Relaxed structures from a DFT study of CH3 adsorbed on Al/Cu-terminated θ-CuAl2(101)

They can include metastable forms and reference structures, such as a clean host or a free molecule. Learned potentials proposed many of the starting structures, and made any amorphous part.

A slab (Al48CCu24H3), relaxed in rev-vdW-DF2 with the first 30 atoms held:
76
Lattice="12.0884 0 0 -3.0221 11.6434 0 0 0 22.5" pbc="T T F"
Al 3.979 2.763 6
Al 10.023 2.763 6
Al 0.957 6.644 6
Al 7.001 6.644 6
Al -2.065 10.525 6
Al 3.979 10.525 6
Cu 0 1.254 6.348
Cu 6.044 1.254 6.348
Cu 3.022 5.135 6.348
Cu 9.066 5.135 6.348
Cu 0 9.016 6.348
Cu 6.044 9.016 6.348
Al 0.957 3.626 6.696
Al 7.001 3.626 6.696
Al 3.979 7.507 6.696
Al 10.023 7.507 6.696
Al 0.957 11.388 6.696
Al 7.001 11.388 6.696
Al 2.065 1.235 7.896
Al 8.11 1.235 7.896
Al -0.957 5.116 7.896
Al 5.088 5.116 7.896
Al 2.065 8.997 7.896
Al 8.11 8.997 7.896
Cu 3.022 3.607 8.244
Cu 9.066 3.607 8.244
Cu 0 7.488 8.244
Cu 6.044 7.488 8.244
Cu 3.022 11.369 8.244
Cu 9.066 11.369 8.244
Al 5.06 2.072 8.581
Al 11.11 2.077 8.592
Al 2.073 5.97 8.627
Al 8.068 5.956 8.591
Al -0.979 9.838 8.59
Al 5.076 9.849 8.592
Al 7.019 3.545 9.711
Al 10.027 7.439 9.749
Al 0.956 11.331 9.748
Al 0.965 3.56 9.76
Al 4.004 7.486 9.764
Al 7.018 11.328 9.761
Cu 2.999 2.038 10.144
Cu 9.053 2.034 10.149
Cu -0.015 5.922 10.145
Cu 2.996 9.823 10.122
Cu 9.044 9.796 10.143
Cu 6.004 5.929 10.195
Al 0.949 0.49 10.508
Al 7.024 0.486 10.49
Al 3.98 4.366 10.519
Al 10.052 4.353 10.5
Al 6.989 8.249 10.52
Al 0.937 8.284 10.48
Al 5.043 1.943 11.627
Al 8.098 5.863 11.581
Al 11.081 1.989 11.658
Al 2.001 5.906 11.667
Al 5.012 9.749 11.663
Al -1.017 9.761 11.657
Cu 3.025 0.42 12.029
Cu 9.095 0.399 12.033
Cu 6.111 4.216 11.953
Cu 0.025 4.305 12.034
Cu 2.982 8.221 11.982
Cu 9.087 8.177 12.029
Al 1.651 2.507 12.342
Al -1.353 6.396 12.34
Al 4.653 6.46 12.334
Al 1.658 10.299 12.341
Al 7.699 10.254 12.344
Al 7.724 2.456 12.361
C 5.292 6.091 14.187
H 5.684 5.079 14.372
H 6.096 6.81 14.418
H 4.453 6.265 14.879

A slab (Al48CCu24H3), relaxed in rev-vdW-DF2 with the first 30 atoms held:
76
Lattice="12.0884 0 0 -3.0221 11.6434 0 0 0 22.5" pbc="T T F"
Al 3.979 2.763 6
Al 10.023 2.763 6
Al 0.957 6.644 6
Al 7.001 6.644 6
Al -2.065 10.525 6
Al 3.979 10.525 6
Cu 0 1.254 6.348
Cu 6.044 1.254 6.348
Cu 3.022 5.135 6.348
Cu 9.066 5.135 6.348
Cu 0 9.016 6.348
Cu 6.044 9.016 6.348
Al 0.957 3.626 6.696
Al 7.001 3.626 6.696
Al 3.979 7.507 6.696
Al 10.023 7.507 6.696
Al 0.957 11.388 6.696
Al 7.001 11.388 6.696
Al 2.065 1.235 7.896
Al 8.11 1.235 7.896
Al -0.957 5.116 7.896
Al 5.088 5.116 7.896
Al 2.065 8.997 7.896
Al 8.11 8.997 7.896
Cu 3.022 3.607 8.244
Cu 9.066 3.607 8.244
Cu 0 7.488 8.244
Cu 6.044 7.488 8.244
Cu 3.022 11.369 8.244
Cu 9.066 11.369 8.244
Al 5.065 2.076 8.59
Al 11.12 2.087 8.592
Al 2.044 5.958 8.592
Al 8.082 5.953 8.581
Al -0.998 9.837 8.591
Al 5.095 9.851 8.627
Al 7.001 3.568 9.748
Al 10.041 7.426 9.711
Al 0.96 11.32 9.749
Al 0.974 3.566 9.761
Al 3.986 7.441 9.76
Al 7.027 11.367 9.764
Cu 3 2.033 10.144
Cu 9.04 2.059 10.123
Cu -0.013 5.915 10.148
Cu 6.021 5.919 10.144
Cu 3.007 9.803 10.144
Cu 9.026 9.811 10.195
Al 0.945 0.487 10.521
Al 6.982 0.521 10.481
Al 3.972 4.37 10.508
Al 10.047 4.366 10.49
Al 0.986 8.233 10.5
Al 7.002 8.246 10.517
Al 8.065 5.823 11.626
Al -0.968 9.744 11.581
Al 5.027 1.998 11.657
Al 11.057 1.986 11.663
Al 2.015 5.869 11.658
Al 5.022 9.785 11.667
Cu 3.043 0.414 12.03
Cu 9.027 0.458 11.983
Cu 0.029 4.28 12.033
Cu 6.048 4.301 12.029
Cu 9.133 8.096 11.951
Cu 3.046 8.185 12.034
Al 1.655 2.492 12.344
Al 7.701 2.535 12.341
Al 4.673 6.388 12.342
Al 1.668 10.277 12.34
Al 7.671 10.335 12.334
Al -1.342 6.336 12.361
C 8.301 9.947 14.187
H 8.711 8.94 14.364
H 9.088 10.678 14.436
H 7.451 10.094 14.872
